Computed values

## Ga3AlP2As2 (Cm), +1.5% uniaxial strain along [001]
GFN1-xTB (tight binding) results
total energy per atom referenced to zero strain: 1.347 meV/atom
uniaxial stress (tension positive): 1.303 GPa